According to vdW-DF-cx, 6R-TaS₂ (space group R3m, rhombohedral) has a theoretical VBM–CBM gap of 0.00 eV.